Calculated properties

## R-3m Ba3P2O8(0001) on P63/mmc MoS2(0001)
r2SCAN+rVV10 results
ideal work of separation: 0.33 J/m2
d_min (film–substrate): 3.48 Å
interface dipole: -0.43 eV